O + Si system (two neutral atoms in free space), lowest electronic state found, spin-unrestricted / scalar-relativistic r²SCAN / net number of unpaired spins (0.1 Å apart) 4 / net number of unpaired spins (0.125 Å apart) 2 / net number of unpaired spins (0.15 Å apart) 2 / net number of unpaired spins (0.2 Å apart) 2 / net number of unpaired spins (0.25 Å apart) 2 / net number of unpaired spins (0.3 Å apart) 2
Ar + Se system (two neutral atoms in free space), lowest electronic state found, spin-unrestricted / scalar-relativistic r²SCAN / net number of unpaired spins (3 Å apart) 2 / net number of unpaired spins (3.25 Å apart) 2
an isolated pair of neutral K and Pb atoms, lowest electronic state found, spin-unrestricted / scalar-relativistic r²SCAN / net number of unpaired spins (1.3 Å apart) 1 / net number of unpaired spins (1.4 Å apart) 1 / net number of unpaired spins (1.5 Å apart) 1 / net number of unpaired spins (1.6 Å apart) 1 / net number of unpaired spins (1.8 Å apart) 1 / net number of unpaired spins (2 Å apart) 1
Ne + Rb system (two neutral atoms in free space), lowest electronic state found, spin-unrestricted / scalar-relativistic r²SCAN / net number of unpaired spins (3 Å apart) 1
an isolated pair of neutral He and Al atoms, lowest electronic state found, spin-unrestricted / scalar-relativistic r²SCAN / net number of unpaired spins (0.25 Å apart) 3 / net number of unpaired spins (0.3 Å apart) 3 / net number of unpaired spins (0.35 Å apart) 3 / net number of unpaired spins (0.4 Å apart) 3 / net number of unpaired spins (0.45 Å apart) 1 / net number of unpaired spins (0.5 Å apart) 1
Sc + Ti system (two neutral atoms in free space), lowest electronic state found, spin-unrestricted / scalar-relativistic Hartree-Fock (remark: unlike r2SCAN's) / net number of unpaired spins (0.9 Å apart) 3 / net number of unpaired spins (1.1 Å apart) 5 / net number of unpaired spins (1.2 Å apart) 5 / net number of unpaired spins (1.3 Å apart) 5 / net number of unpaired spins (1.4 Å apart) 5 / net number of unpaired spins (1.8 Å apart) 5
an isolated pair of neutral Mg and Cr atoms, lowest electronic state found, spin-unrestricted / scalar-relativistic r²SCAN / net number of unpaired spins (0.15 Å apart) 2 / net number of unpaired spins (0.2 Å apart) 2 / net number of unpaired spins (0.25 Å apart) 2 / net number of unpaired spins (0.3 Å apart) 2 / net number of unpaired spins (0.35 Å apart) 2 / net number of unpaired spins (0.4 Å apart) 2
Ca + Fe system (two neutral atoms in free space), lowest electronic state found, spin-unrestricted / scalar-relativistic ωB97M-V (remark: unlike r2SCAN's) / net number of unpaired spins (2 Å apart) 4